Calculated properties

Ti5Ru8Sn3 (Pm-3m), (100) surface / r2SCAN+rVV10 / work function: 4.03 eV
Nb8Ba5K2O26 (C2/m) / DFT (r2SCAN) / modulus of rigidity (G): 33 GPa / tensile modulus: 81 GPa
W4Zr3Hf3N6S8Br4F2 (P3) / DFT (r2SCAN) / mass per unit volume: 6.44 g/cc / decomposition energy (negative if stable): 25 meV per atom / crystal binding energy relative to isolated atoms: 5.92 eV/atom
Sc2CBr (P6_3/mmc) / DFT (r2SCAN) / bulk modulus B: 88 GPa
MnBaP2O7 (P-1) / r2SCAN+U / volume: 13.3 Å³ per atom
Li6TeS2 (Immm), (101) slab / DFT (r2SCAN) / ionization energy (IE) calculated with a semilocal XC functional: 4.29 eV / electron affinity (semilocal DFT): 1.39 eV
VSbO5 (P-1), neutral O vacancy / DFT (r2SCAN) / vacancy-induced change in total magnetic moment: 0.00 μB
Cd2Al2S5 (P-3m1) / DFT (r2SCAN) / bulk modulus B: 34 GPa